compound, symmetry, system, method, result
Nb4Ni3Ir5, Pm, -, r²SCAN, volume 14.7 Å³ per atom
TaCr2BC, Pmc21, on the lattice of TaMo2BC, DFT-LDA, net magnetic moment 0.00 μB per atom